First-principles data

crystal, symmetry, case, theory, remark, result, lab value
hexagonal GeSb2Te4, R-3m, -, DFT-PBE, -, mean density of states in a window of roughly ±0.2 eV centred on E_F 0.324 states/eV per atom, -
WMoS4, -, sheet, DFT-r2SCAN, -, conduction-band effective mass 0.37 m₀, -
Sc2InBN4, P2/m, -, DFT-PBEsol, -, lowest Γ-point phonon frequency excluding acoustic modes (imaginary reported as negative) -101.8 cm⁻¹, -
cubic Laves phase HfV2, -, -, DFT-r2SCAN, -, density of states at the Fermi energy 2.443 states/eV per atom, -
Cd, Fm-3m, -, DFT (LDA), -, mean density of states in a window of roughly ±0.2 eV centred on E_F 0.364 states/eV per atom, -
monoclinic silica (SiO2), C2/c, "-2.25% uniaxial deformation along [100], cell otherwise fixed", DFT-r2SCAN, -, avg. NN distance r_NN 1.606 Å; d_min(O–first shell) 1.601 Å; first-shell O bond distance (max.) 1.617 Å, -
trigonal VHf2Se6 (vanadium hafnium selenide), P-3m1, -, DFT-PBEsol, -, mean density of states in a window of roughly ±0.2 eV centred on E_F 0.304 states/eV per atom; DOS spin polarization near E_F 63.48 %; maximum local spin moment 1.245 μ_B, -
orthorhombic ZrHfCu2 intermetallic, Pmma, under 16 GPa pressure, MACE-MPA-0 (machine-learned potential), -, atomic volume 15.6 Å³/atom, -
orthorhombic CrMn2GaN (chromium manganese gallium nitride), Pmm2, -, DFT (LDA), -, ΔE_f -0.46 eV atom⁻¹, -
GeSc2Se2Te2, I-4m2, +0.75% uniaxial strain along [100], DFT-r2SCAN, -, hole effective mass (harmonic mean over directions) 0.415 m₀; elastic strain energy 0.538 meV per atom; axial stress under uniaxial loading (tensile positive) 0.916 GPa, -
tetragonal Ba2TiSnO6 (barium titanium tin oxide), P4/mmm, under uniaxial strain of -2.4% in the [001] direction, DFT-PBE, -, atomic volume 13.6 Å³/atom, -
orthorhombic TaNb2C3 (tantalum niobium carbide), Immm, -, PET-MAD-S 1.6 (machine-learned potential), -, atomic volume 11.3 Å³/atom, -
ScInAl2N4, P3m1, -, DFT-PBE, -, atomic volume 12.9 Å³/atom, -
GeSi3C, Cm, -, PET-OMat-S (machine-learned potential), -, atomic volume 16.5 Å³/atom, -
monoclinic CdAlGaS4 (cadmium aluminum gallium sulfide), P2, under uniaxial strain of +2% in the [100] direction, HSE06@PBE, "doubtful: the step to a band edge, which was taken from another method's bands, may not hold here", calculated bandgap energy 3.35 eV, -
orthorhombic ZrW2NbC4 (zirconium tungsten niobium carbide), Pmm2, under 5 GPa pressure, PET-OMat-S (machine-learned potential), -, atomic volume 11.3 Å³/atom, -
CsLiZnF4, P4/mmm, -, DFT-PBE, -, atomic volume 17.2 Å³/atom, -
orthorhombic Ga4PAs2Sb, Pmm2, -, PET-OMat-S (machine-learned potential), -, lowest Γ-point phonon frequency excluding acoustic modes (imaginary reported as negative) 57.63 cm⁻¹, -
monoclinic MnRuP2 (manganese ruthenium phosphide), P21/m, (100) in-plane biaxial strain of -4.5%, DFT-PBEsol, -, atomic volume 11.5 Å³/atom, -
cubic LiCuAl2 intermetallic, Fm-3m, at the lattice parameters of LiPdAl2, DFT (LDA), -, lowest Γ-point phonon frequency excluding acoustic modes (imaginary reported as negative) 184.4 cm⁻¹, -
fluorite CdF2, Fm-3m, -, DFT-PBE, -, ρ 6.071 g/cc; avg. NN distance r_NN 2.373 Å; lattice parameter a 5.480 Å; ⟨d⟩ from the Cd site to its 8 NNs 2.373 Å, "density = 6.34 g/cm³ (fluorite, single crystal, 297.65 K), a = 5.39 Å (cF12)"
monoclinic CoNiGeSi, P21, "biaxially strained by -1.5% in the (100) plane, cell otherwise fixed", PET-OMat-S (machine-learned potential), -, elastic strain energy 6.553 meV per atom; average in-plane stress (tensile positive) -6.110 GPa, -
cubic La2RuScO6 (lanthanum ruthenium scandium oxide), Fm-3m, -, DFT (LDA), -, ρ 7.092 g/cc; avg. NN distance r_NN 2.116 Å; lattice parameter a 7.867 Å; ⟨d⟩ from the Sc site to its 6 NNs 1.989 Å, -
hexagonal InGaN2 (indium gallium nitride), P-6m2, -, PET-OMAD-S (machine-learned potential), -, atomic volume 13.1 Å³/atom, -